DFT results

| compound | case | functional | remark | ¹⁷O C_Q [MHz] |
|---|---|---|---|---|
| low-density amorphous InGaZnO4 (5.53 g/cm³) | O atom (bonded to 2 In and 1 Ga; 2.90 Å from the defect) at interstitial H (charge -1; as H on metal; nearest metals Ga at 1.5 Å, Ga at 2.5 Å, Zn at 2.8 Å, Ga at 3.3 Å and Ga at 3.4 Å) | HSE06 on r2SCAN geometries | such values missed their lab check; a learned potential made the glass; usually not the lowest form at this charge; includes a lasting rearrangement of the glass | 4.69 |